First-principles data

With PBE0, we obtain for Ba7Ca8Be(O2)16 in P1 (no spin) an energy of formation of -1.87 eV per atom.
With hybrid DFT (HSE06), we obtain for Zr2GeAsS4 in #164 (spin-paired calculation) an energy of formation of -1.32 eV per atom.
With DFT (r2SCAN), we obtain for La2Y2O4TeF2 in #139 a net moment of 0.00 μB per atom.
With derived from HSE06, and from the study of a defect (r2SCAN, against HSE06's band edges, with one trapped carrier's self-interaction removed), we obtain for Li on Zn's site in Zn2GaPN4 in I-4 a distance of the dopant's acceptor level from the nearer band edge of 0.54 eV.
Calculations on Fe14Sn9Sb in #38 with DFT (r2SCAN) (remark: the magnetic order is undecided) yield a net moment of 1.61 μB per atom.
Calculations on Y13Ir3O24 in R-3 with hybrid DFT (HSE06) yield a calculated band gap with spin-orbit coupling of 3.65 eV, a density of 6.34 g/cm³ and an energy above competing phases of 20 meV/atom.
With r2SCAN+rVV10, we obtain for a (01-15) slab of TeF6 (tellurium hexafluoride) in #148 a surface energy of 0.12 J/m².
Calculations on W2Te2SeS in P21 with r2SCAN+rVV10 yield an energy of formation of -0.42 eV per atom.
Calculations on Ba5Hf3O10(O2) in P2/m with r2SCAN+rVV10 yield a volume of 15.8 Å³ per atom.
Calculations on Ti5Fe4In2 in #65 with DFT (r2SCAN) (remark: the magnetic order is undecided) yield a net moment of 0.11 μB per atom.
With DFT (r2SCAN), we obtain for Ni3PdSe2 in Pmma a calculated band gap of 0.00 eV.
Calculations on Ag2HgSnTe2S2 in C2 with HSE06 with spin-orbit coupling yield an excess of the least direct gap over the band gap by HSE06 with spin-orbit coupling of 0.02 eV and a narrowing of HSE06's band gap by spin-orbit coupling of 0.10 eV.
With hybrid DFT (HSE06), we obtain for Li2TiN2 in #51 a calculated least direct gap of 2.80 eV.
With DFT (r2SCAN), we obtain for the CdGe3O7(0 0 1) surface in #5 a surface energy of 0.62 J/m².
With DFT (r2SCAN), we obtain for the Tl4Hf3O12(2 0 -1) surface in #2 a surface energy of 0.85 J/m².
With DFT (r2SCAN), we obtain for Hf4Ta3CuC8 in #166 (spin-paired calculation) an energy of formation of -0.58 eV per atom.
Calculations on RbAl4Sb3Te2 in #115 with r2SCAN+rVV10 yield a net moment of 0.00 μB per atom.
Calculations on Al2Si2O7 in #62 with DFT (r2SCAN) yield a hole self-trapping energy of 0.83 eV, a depth of the self-trapped hole's level of 2.26 eV and a depth of the level of a hole self-trapped on O of 2.26 eV.
Calculations on KThMg2P2N in #129 with r2SCAN+rVV10 yield a bulk modulus of 55 GPa.
With DFT (r2SCAN), we obtain for a (10-12) slab of CuSe (copper(II) selenide) in #186 a surface energy of 0.37 J/m².
With DFT (r2SCAN), we obtain for the Ti2CoAl2Si(1 0 0) surface in #63 a work function of 3.96 eV.
Calculations on Ti4N5 in #2 with DFT (r2SCAN) yield a density of 4.71 g/cm³, an energy above competing phases of 32 meV/atom, a cohesive energy of 6.48 eV/atom and a states at Fermi level of 0.22 per eV per atom.
With hybrid DFT (HSE06), we obtain for ThZnAsN in #59 a calculated band gap of 1.35 eV.
Calculations on MnTi3N4 in #123 with DFT (r2SCAN) yield a net moment of 0.00 μB per atom.